r2SCAN with half a core hole run on a-GaZnO (Ga:Zn = 2:1), O atom (neighbours Ga at 1.85 Å (which has 4 O), Ga at 1.87 Å (4 O), Ga at 1.97 Å (5 O)) (the lower in binding energy of 2 such), defect-free, melt-quenched sample 3, broadened by 1 eV, energy scale aligned to the experimental peak of ZnO (remark: not checked against measurements; a learned potential made the glass) finished: peak cross-section of the O K-edge absorption (1st of 2 peaks) = 1.32 Mb, peak cross-section of the O K-edge absorption (2nd of 2 peaks) = 1.07 Mb
r2SCAN with half a core hole run on a-InZnO (In:Zn = 2:1), O atom (of a hydroxyl; neighbours Zn at 1.99 Å (which has 4 O), In at 2.15 Å (5 O), Zn at 2.32 Å (5 O); H at 0.987 Å; 0.99 Å from the defect) at interstitial H (charge +1; as a hydroxyl; nearest metals Zn at 2.3 Å, Zn at 2.4 Å, In at 2.7 Å, Zn at 2.9 Å and In at 2.9 Å), convolved with a 1 eV broadening function, energies calibrated on the observed peak of ZnO (remark: not checked against measurements; a learned potential made the glass) finished: peak cross-section of the O K-edge absorption (1st of 2 peaks) = 1.16 Mb, peak cross-section of the O K-edge absorption (2nd of 2 peaks) = 1.26 Mb
r2SCAN with half a core hole run on amorphous InGaZnO4 of low density (5.53 g/cm³), O atom (neighbours In at 2.09 Å (which has 5 O), In at 2.14 Å (4 O), In at 2.21 Å (5 O), In at 2.21 Å (6 O)), defect-free, quenched sample 7, 1 eV broadening, energy scale calibrated to ZnO's measured peak (remark: not checked against measurements; a learned potential made the glass) finished: peak cross-section of the O K-edge absorption (1st of 3 peaks) = 1.13 Mb, peak cross-section of the O K-edge absorption (2nd of 3 peaks) = 0.98 Mb, peak cross-section of the O K-edge absorption (3rd of 3 peaks) = 0.84 Mb
r2SCAN with a full core hole run on a-InGaO (In:Ga = 1:2), O atom (neighbours Ga at 1.85 Å (which has 4 O), In at 2.09 Å (6 O), In at 2.14 Å (5 O)), defect-free, melt-quenched sample 1, broadened by 1 eV, energy scale aligned to the experimental peak of ZnO (remark: not checked against measurements; a learned potential made the glass) finished: peak cross-section of the O K-edge absorption (1st of 3 peaks) = 0.90 Mb, peak cross-section of the O K-edge absorption (2nd of 3 peaks) = 1.02 Mb, peak cross-section of the O K-edge absorption (3rd of 3 peaks) = 0.30 Mb
LAK with a full core hole on r2SCAN geometries run on a-GaZnO (Ga:Zn = 1:2), O atom (neighbours Ga at 1.92 Å (which has 5 O), Zn at 1.93 Å (4 O), Zn at 1.94 Å (4 O)), defect-free, melt-quenched sample 2, broadened by 1 eV, energy scale aligned to the experimental peak of ZnO (remark: not checked against measurements; a learned potential made the glass) finished: peak cross-section of the O K-edge absorption (1st of 3 peaks) = 1.00 Mb, peak cross-section of the O K-edge absorption (2nd of 3 peaks) = 0.65 Mb, peak cross-section of the O K-edge absorption (3rd of 3 peaks) = 0.51 Mb
r2SCAN with a full core hole run on amorphous indium gallium zinc oxide with an atomic ratio of In:Ga:Zn = 2:1:2, O atom (neighbours Ga at 1.91 Å (which has 5 O), Zn at 1.97 Å (4 O), Zn at 2.01 Å (5 O), Zn at 2.06 Å (4 O)), defect-free, melt-quenched sample 5, broadened by 1 eV, energy scale aligned to the experimental peak of ZnO (remark: not checked against measurements; a learned potential made the glass) finished: peak cross-section of the O K-edge absorption (1st of 3 peaks) = 1.11 Mb, peak cross-section of the O K-edge absorption (2nd of 3 peaks) = 0.71 Mb, peak cross-section of the O K-edge absorption (3rd of 3 peaks) = 0.53 Mb
r2SCAN with half a core hole run on amorphous indium gallium zinc oxide with an atomic ratio of In:Ga:Zn = 1:4:1, O atom (neighbours Ga at 1.78 Å (which has 4 O), Zn at 1.91 Å (5 O), Zn at 2.02 Å (5 O)), defect-free, melt-quenched sample 5, broadened by 1 eV, energy scale aligned to the experimental peak of ZnO (remark: not checked against measurements; a learned potential made the glass) finished: peak cross-section of the O K-edge absorption (1st of 4 peaks) = 1.38 Mb, peak cross-section of the O K-edge absorption (2nd of 4 peaks) = 0.69 Mb, peak cross-section of the O K-edge absorption (3rd of 4 peaks) = 0.52 Mb, peak cross-section of the O K-edge absorption (4th of 4 peaks) = 0.57 Mb
r2SCAN with half a core hole run on amorphous indium gallium zinc oxide with an atomic ratio of In:Ga:Zn = 2:1:3, O atom (neighbours Zn at 1.86 Å (which has 4 O), Zn at 1.90 Å (4 O), In at 2.09 Å (5 O)), defect-free, melt-quenched sample 3, broadened by 1 eV, energy scale aligned to the experimental peak of ZnO (remark: not checked against measurements; a learned potential made the glass) finished: peak cross-section of the O K-edge absorption (1st of 2 peaks) = 1.13 Mb, peak cross-section of the O K-edge absorption (2nd of 2 peaks) = 0.61 Mb
r2SCAN with a full core hole run on amorphous In-Ga-Zn oxide (In:Ga:Zn = 2:2:1), O atom (of a hydroxyl; neighbours Zn at 2.08 Å (which has 4 O), Zn at 2.08 Å (5 O), In at 2.18 Å (5 O); H at 0.988 Å; 0.99 Å from the defect) at interstitial H (charge +1; as a hydroxyl; nearest metals Zn at 2.5 Å, Zn at 2.6 Å, Ga at 2.7 Å, In at 2.7 Å and In at 2.9 Å), 1 eV broadening, energy scale calibrated to ZnO's measured peak (remark: not checked against measurements; a learned potential made the glass) finished: peak cross-section of the O K-edge absorption (1st of 3 peaks) = 1.27 Mb, peak cross-section of the O K-edge absorption (2nd of 3 peaks) = 1.27 Mb, peak cross-section of the O K-edge absorption (3rd of 3 peaks) = 0.80 Mb
LAK with a full core hole on r2SCAN geometries run on amorphous indium gallium zinc oxide with an atomic ratio of In:Ga:Zn = 2:1:1, O atom (neighbours In at 2.05 Å (which has 5 O), In at 2.09 Å (6 O), In at 2.19 Å (6 O); 2.94 Å from the defect) at an O vacancy (charge 0; the missing O was bonded to 1 In, 2 Ga and 1 Zn; nearest metals Ga at 1.6 Å, Ga at 1.6 Å, In at 2.2 Å, Zn at 2.4 Å and In at 3.7 Å), convolved with a 1 eV broadening function, energies calibrated on the observed peak of ZnO (remark: not checked against measurements; a learned potential made the glass) finished: peak cross-section of the O K-edge absorption (1st of 2 peaks) = 0.79 Mb, peak cross-section of the O K-edge absorption (2nd of 2 peaks) = 0.80 Mb
LAK with a full core hole on r2SCAN geometries run on amorphous In-Ga-Zn oxide (In:Ga:Zn = 5:1:6), O atom (of a hydroxyl; neighbours Zn at 1.98 Å (which has 4 O), Zn at 2.00 Å (4 O), In at 2.20 Å (5 O); H at 1.007 Å; 1.01 Å from the defect) at interstitial H (charge +1; as a hydroxyl; nearest metals Zn at 2.4 Å, Zn at 2.4 Å, In at 2.6 Å, Ga at 2.7 Å and In at 2.9 Å), 1 eV broadening, energy scale calibrated to ZnO's measured peak (remark: not checked against measurements; a learned potential made the glass) finished: peak cross-section of the O K-edge absorption (the only peak) = 1.59 Mb
r2SCAN with half a core hole run on a-InGaO (In:Ga = 2:1), O atom (of a hydroxyl; neighbours In at 2.11 Å (which has 5 O), In at 2.25 Å (5 O), In at 2.31 Å (6 O); H at 0.989 Å; 0.99 Å from the defect) at interstitial H (charge +1; as a hydroxyl; nearest metals In at 2.5 Å, In at 2.6 Å, Ga at 2.6 Å, In at 2.6 Å and In at 2.7 Å), convolved with a 1 eV broadening function, energies calibrated on the observed peak of ZnO (remark: not checked against measurements; a learned potential made the glass) finished: peak cross-section of the O K-edge absorption (1st of 2 peaks) = 1.08 Mb, peak cross-section of the O K-edge absorption (2nd of 2 peaks) = 1.25 Mb